Task: estimate the r²SCAN result for SrVO2 (R-3m) (remark: not the ground state).
Answer: formation energy per atom -2.48 eV atom⁻¹